Simulation summary

Au2CrO4 (#141) | DFT (PBE) | volume 17.8 Å³ per atom
LuHfB8 (Cmmm) | r2SCAN meta-GGA | magnetization M 0.00 μB per atom
barium aluminum sulfide (#40), wavelength: 1550 | at 1550 nm, r2SCAN carried to HSE06's gap by Miller's rule | highest phase-matchable effective SHG coefficient at 1550 nm 2.12 pm/V | nonlinear optical figure of merit d²/n³ for phase matching at 1550 nm 0.555 pm²/V² | powder d_eff (λ = 1550 nm) 1.81 pm/V | max. d_SHG (all polarizations parallel, λ = 1550 nm) 2.90 pm/V
K2P4O11 (#5) | DFT (PBEsol) | formation enthalpy -2.21 eV per atom